First-principles data

According to r2SCAN + Boltzmann transport with a constant mean free path, beta-LiSn (space group I41/amd) (r2SCAN structure) (remark: not checked against measurements) has a transverse orbital magnetoresistance Δρ/ρ at Bλ = 100 T nm (averaged over three axes) of 4.3 %, a transverse orbital magnetoresistance Δρ/ρ at Bλ = 1000 T nm (averaged over three axes) of 92 %, an orbital magnetoresistance with field parallel to current (average of three axes, B times mean free path = 100 T nm) of 2.5 % and an orbital magnetoresistance with field parallel to current (average of three axes, B times mean free path = 1000 T nm) of 34 %.
According to PBEsol + Boltzmann transport with a constant mean free path, YAg (space group Pm-3m) (r2SCAN structure) (remark: not checked against measurements) has a transverse orbital magnetoresistance Δρ/ρ at Bλ = 100 T nm (averaged over three axes) of 0.48 %, a transverse orbital magnetoresistance Δρ/ρ at Bλ = 1000 T nm (averaged over three axes) of 19 %, an orbital magnetoresistance with field parallel to current (average of three axes, B times mean free path = 100 T nm) of 0.14 % and an orbital magnetoresistance with field parallel to current (average of three axes, B times mean free path = 1000 T nm) of 3.3 %.
According to r2SCAN + Boltzmann transport with a constant mean free path, LaRuSi2 (space group P21/m) (r2SCAN structure, axes b < a < c) (remark: not checked against measurements) has a transverse orbital magnetoresistance Δρ/ρ at Bλ = 100 T nm (averaged over three axes) of 1.2 %, a transverse orbital magnetoresistance Δρ/ρ at Bλ = 1000 T nm (averaged over three axes) of 32 %, an orbital magnetoresistance with field parallel to current (average of three axes, B times mean free path = 100 T nm) of 0.61 % and an orbital magnetoresistance with field parallel to current (average of three axes, B times mean free path = 1000 T nm) of 14 %.
According to r2SCAN + Boltzmann transport with a constant mean free path, Sc₃TlB (space group No. 221) (r2SCAN structure) (remark: not checked against measurements) has a transverse orbital magnetoresistance Δρ/ρ at Bλ = 100 T nm (averaged over three axes) of 0.37 %, a transverse orbital magnetoresistance Δρ/ρ at Bλ = 1000 T nm (averaged over three axes) of 11 %, an orbital magnetoresistance with field parallel to current (average of three axes, B times mean free path = 100 T nm) of 0.12 % and an orbital magnetoresistance with field parallel to current (average of three axes, B times mean free path = 1000 T nm) of 3.9 %.
According to LAK + Boltzmann transport with a constant mean free path, Li₂AuTl (space group No. 216) (r2SCAN structure) (remark: not checked against measurements; the lattice has imaginary phonons at 295 K in one or more functionals) has a transverse orbital magnetoresistance Δρ/ρ at Bλ = 100 T nm (averaged over three axes) of 0.28 %, a transverse orbital magnetoresistance Δρ/ρ at Bλ = 1000 T nm (averaged over three axes) of 16 %, an orbital magnetoresistance with field parallel to current (average of three axes, B times mean free path = 100 T nm) of 0.20 % and an orbital magnetoresistance with field parallel to current (average of three axes, B times mean free path = 1000 T nm) of 9.9 %.
According to PBEsol + Boltzmann transport with a constant mean free path, Y₂AlGe₃ (space group No. 62) (r2SCAN structure, axes b < a < c) (remark: not checked against measurements) has a transverse orbital magnetoresistance Δρ/ρ at Bλ = 100 T nm (averaged over three axes) of 2.9 %, a transverse orbital magnetoresistance Δρ/ρ at Bλ = 1000 T nm (averaged over three axes) of 57 %, an orbital magnetoresistance with field parallel to current (average of three axes, B times mean free path = 100 T nm) of 1.3 % and an orbital magnetoresistance with field parallel to current (average of three axes, B times mean free path = 1000 T nm) of 22 %.
At the PBEsol + Boltzmann transport with a constant mean free path level, LaNiSn₂ (space group No. 63) (r2SCAN structure, axes a < c < b) (remark: not checked against measurements) shows a transverse orbital magnetoresistance Δρ/ρ at Bλ = 100 T nm (averaged over three axes) of 2.2 %, a transverse orbital magnetoresistance Δρ/ρ at Bλ = 1000 T nm (averaged over three axes) of 47 %, an orbital magnetoresistance with field parallel to current (average of three axes, B times mean free path = 100 T nm) of 0.96 % and an orbital magnetoresistance with field parallel to current (average of three axes, B times mean free path = 1000 T nm) of 18 %.
At the r2SCAN+SOC + Boltzmann transport with a constant mean free path level, NbRh (space group No. 10) (r2SCAN structure, axes b < a < c) (remark: not checked against measurements; the lattice has imaginary phonons at 295 K in one or more functionals) shows a transverse orbital magnetoresistance Δρ/ρ at Bλ = 100 T nm (averaged over three axes) of 1.8 %, a transverse orbital magnetoresistance Δρ/ρ at Bλ = 1000 T nm (averaged over three axes) of 47 %, an orbital magnetoresistance with field parallel to current (average of three axes, B times mean free path = 100 T nm) of 0.63 % and an orbital magnetoresistance with field parallel to current (average of three axes, B times mean free path = 1000 T nm) of 15 %.
According to LAK + Boltzmann transport with a constant mean free path, SrHg (space group No. 221) (r2SCAN structure) (remark: not checked against measurements) has a transverse orbital magnetoresistance Δρ/ρ at Bλ = 100 T nm (averaged over three axes) of 1.3 %, a transverse orbital magnetoresistance Δρ/ρ at Bλ = 1000 T nm (averaged over three axes) of 32 %, an orbital magnetoresistance with field parallel to current (average of three axes, B times mean free path = 100 T nm) of 0.42 % and an orbital magnetoresistance with field parallel to current (average of three axes, B times mean free path = 1000 T nm) of 8.7 %.
According to r2SCAN + Boltzmann transport with a constant mean free path, Sc₄BCl₆ (space group No. 55) (r2SCAN structure, axes c < a < b) (remark: not checked against measurements) has a transverse orbital magnetoresistance Δρ/ρ at Bλ = 100 T nm (averaged over three axes) of 0.30 %, a transverse orbital magnetoresistance Δρ/ρ at Bλ = 1000 T nm (averaged over three axes) of 19 %, an orbital magnetoresistance with field parallel to current (average of three axes, B times mean free path = 100 T nm) of 0.16 % and an orbital magnetoresistance with field parallel to current (average of three axes, B times mean free path = 1000 T nm) of 5.5 %.
According to LAK + Boltzmann transport with a constant mean free path, Nb₂GaC MAX phase (space group No. 194) (r2SCAN structure) (remark: not checked against measurements) has a transverse orbital magnetoresistance Δρ/ρ at Bλ = 100 T nm (averaged over three axes) of 0.93 %, a transverse orbital magnetoresistance Δρ/ρ at Bλ = 1000 T nm (averaged over three axes) of 27 %, an orbital magnetoresistance with field parallel to current (average of three axes, B times mean free path = 100 T nm) of 0.51 % and an orbital magnetoresistance with field parallel to current (average of three axes, B times mean free path = 1000 T nm) of 12 %.
At the r2SCAN+SOC + Boltzmann transport with a constant mean free path level, ZrRuP (space group Pnma) (r2SCAN structure, axes b < a < c) (remark: not checked against measurements) shows a transverse orbital magnetoresistance Δρ/ρ at Bλ = 100 T nm (averaged over three axes) of 1.5 %, a transverse orbital magnetoresistance Δρ/ρ at Bλ = 1000 T nm (averaged over three axes) of 42 %, an orbital magnetoresistance with field parallel to current (average of three axes, B times mean free path = 100 T nm) of 0.49 % and an orbital magnetoresistance with field parallel to current (average of three axes, B times mean free path = 1000 T nm) of 14 %.